1. CeSc(BO₃)₂ in R3̄, No. 148: r2SCAN+U electron effective mass in the ab plane 18 m0, electron effective mass along [001] 8.2 m0
2. GaTaOBr4 in C2: r2SCAN+rVV10 electron effective mass along [001] 0.39 m0, effective mass of electrons along the crystallographic b axis 1.5 m0
3. alpha-EuB₂O₄: DFT-r2SCAN electron effective mass along [001] 0.39 m0, effective mass of electrons along the crystallographic b axis 0.57 m0, electron effective mass along the a axis 0.60 m0
4. thallium lead cerium bromide (TlPb₂CeBr₈) in P2/m, No. 10: r2SCAN+U m_e* along [101] 9.6 m0, m_e* (4° from [101̄]) 40 m0
5. cesium lithium lead bromide (Cs₂Li₂PbBr₆) in C2/m, No. 12: r2SCAN+rVV10 electron mass 9° off the ab-plane normal 0.52 m0, effective mass of electrons along the crystallographic b axis 0.73 m0, electron mass 9° off the a-axis 1.4 m0
6. C₁₃H₁₂Cl₃N₃Zn in P1̄, No. 2: r2SCAN+rVV10 electron mass 2° off the a-axis 5.4 m0
7. rubidium yttrium plutonium selenide (Rb₃Y₂PuSe₆) in C2/m, No. 12: r2SCAN+rVV10 effective mass of electrons along the crystallographic b axis 6.7 m0, electron mass 8° off the a-axis 31 m0
8. C₄H₈Br₂CdN₈ in P2₁/c, No. 14: r2SCAN+rVV10 electron mass 13° off the a-axis 0.61 m0, electron mass 13° off the ab-plane normal 0.86 m0, effective mass of electrons along the crystallographic b axis 0.88 m0
9. thallium silver cadmium chloride (TlAg₂CdCl₈) in P2/m, No. 10: r2SCAN+rVV10 effective mass of electrons along the crystallographic b axis 1.6 m0
10. radium calcium sulfide (Ra₄CaS₅) in R3̄m, No. 166: r2SCAN+rVV10 electron effective mass in the ab plane 0.45 m0, electron effective mass along [001] 0.49 m0
11. MoO3 in P6/mmm: DFT-r2SCAN electron effective mass in the ab plane 0.44 m0, electron effective mass along [001] 0.16 m0
12. Am₂AtBr₃ in P6₃mc, No. 186: r2SCAN+rVV10 electron effective mass in the ab plane 0.40 m0, electron effective mass along [001] 1.5 m0
13. chromium sulfide (Cr₂S₃) in P3̄, No. 147: DFT-r2SCAN electron effective mass in the ab plane 1.3 m0, electron effective mass along [001] 0.45 m0
14. MgMnTe2 in P-4m2: r2SCAN+rVV10 electron effective mass in the ab plane 1.3 m0, electron effective mass along [001] 5.8 m0
15. magnesium manganese vanadium oxide (MgMnV₄O₁₂) in P1, No. 1: r2SCAN+U electron mass 17° off the ab-plane normal 3.6 m0, m_e* (17° from [11̄0]) 8.4 m0, m_e* (27° from [110]) 16 m0
16. Li₂HgGeO₄ in I4̄2m, No. 121: DFT-r2SCAN electron effective mass in the ab plane 0.31 m0, electron effective mass along [001] 0.36 m0